Calculated properties

Within r²SCAN, LiCu₃ (#166) is found to have a K0 of 108 GPa.
Pd₂Sn (#189) was studied in HSE06, where its K0 equals 146 GPa.
Y4Os2Ni2SiGe7 (Cm) was studied in PET-OMat-S (machine-learned potential), where its K0 equals 98 GPa.
Ta₂NiGe (#11) was studied in PBEsol, where its K0 equals 220 GPa.
Within PET-MAD-S 1.6 (machine-learned potential), Hf₅NbN₆ (#155) is found to have a K0 of 221 GPa.
ordered Ba₀.₅Sr₀.₅Po (#123) was studied in PET-MAD-S 1.6 (machine-learned potential), where its K0 equals 32 GPa.
Within PET-OMat-S (machine-learned potential), Nb₂W₂CN₃ (#156) is found to have a K0 of 339 GPa.
Within PET-OMAD-S (machine-learned potential), TiNbRu₂ (#123) is found to have a K0 of 224 GPa.
Within PBEsol, CaMg₅AlIn (#15) is found to have a K0 of 39 GPa.
Within SevenNet-0 (machine-learned potential), CaPt₂In (#194) is found to have a K0 of 86 GPa.
Within PET-OMat-S (machine-learned potential), MgRuIrSn (#216) is found to have a K0 of 171 GPa.
Within PBEsol, Ru₄Cu₃O₁₂ (#204) is found to have a K0 of 254 GPa.
Within LDA, Pb₃SnO (#221) is found to have a K0 of 67 GPa.
Ti2Fe3Pt4 (C2/m) was studied in EAM (force field), where its K0 equals 211 GPa.
Within PET-MAD-S 1.6 (machine-learned potential), Rb₂AgLiTe₂ (#115) is found to have a K0 of 22 GPa.
Cs2CdNiF6 (Fm-3m) was studied in PBEsol (remark: not the ground state), where its K0 equals 72 GPa.
Within PBEsol, Ir₄Co₆NiPtAl₄ (#69) is found to have a K0 of 221 GPa.
Ga₅Al₂N₅P₂ (#8) was studied in PET-MAD-S 1.6 (machine-learned potential), where its K0 equals 148 GPa.
LaZn₂As₂ (#164) was studied in SevenNet-0 (machine-learned potential), where its K0 equals 67 GPa.
Within PBEsol, CaTaNO₂ (#26) is found to have a K0 of 160 GPa.
Within PBEsol, AgCuGa₂Te₂Se₂ (#5) is found to have a K0 of 58 GPa.
Within PET-MAD-S 1.6+D3(BJ) (machine-learned potential), ordered Cd₀.₈Hg₀.₂S₀.₈Se₀.₂ (#8) is found to have a K0 of 59 GPa.
Within MACE-MPA-0 (machine-learned potential), ScFeSi (#139) is found to have a K0 of 101 GPa.
Experimentally, TeO2 (P41212) has a bulk modulus of 44.4 GPa (tetragonal). alpha-TeO2 (P41212) was studied in MACE-MPA-0 (machine-learned potential), where its K0 equals 35 GPa.
Within r²SCAN, Fe7InC2 (Fm-3m) is found to have a K0 of 168 GPa.
Within PBEsol, Pt₃Au (#221) is found to have a K0 of 258 GPa.
Within PBEsol, Mg5LaY2 (I4/mmm) is found to have a K0 of 41 GPa.
Ag₅Zn₂Ga₄ (#12) was studied in PBEsol, where its K0 equals 91 GPa.
Ti₅Mo₃ (#123) was studied in EAM (force field), where its K0 equals 153 GPa.
Li₂BaAs₂ (#139) was studied in PET-OMAD-S (machine-learned potential), where its K0 equals 38 GPa.
Fe₆SiGe₂ (#189) was studied in PBEsol, where its K0 equals 195 GPa.
Within r²SCAN, ZnPb3Se4 (Pm-3m) is found to have a K0 of 54 GPa.